Crystal & Case & Method & Remark & Activation barrier from reactants adsorbed at infinite separation [eV] \\
\hline
reaction CH2CHCH(CH2)O* + O* → CH2CCH(CH2)O* + OH* on the Rh(100) surface & - & rev-vdW-DF2 & this method missed its lab check & 1.26 \\
reaction Ru(CH2CHCHCH2)(PhEt)* + O* → Ru(CH2CHCHCH2)* + cyclo[C(CH2CH3)(O)CHCHCHCHCH]* on Ru(0001) precovered with 7.5 O per nm² & 1.59 nm² cell, PhEt: ethylbenzene & optB88-vdW//rev-vdW-DF2 & the same calculation in rev-vdW-DF2 missed its lab check on clean surfaces' barriers; an adsorbate's ring lies on the surface, and has nearly left its metal; an adsorbed state may be short-lived; the barrier may be far too high, as the path may not begin at the reactant's lowest pose; the barrier may be too low, as DFT didn't follow the whole path; DFT didn't follow the whole path & 1.49 \\